compound  case  method  height h of Ta above the top atoms of the bare surface [Å]  shift of Ta from its lattice site [Å]  Ta–N nearest-neighbour distance [Å]  Ta–Ti nearest-neighbour distance [Å]  Bader charge on Ta [e]  largest shift in a host atom's position [Å]
Ta in place of one N atom 4.3 Å below the TiN(100) surface  Ta relaxes off the site  rev-vdW-DF2  -4.69  0.97  2.19  2.26  0.05  0.61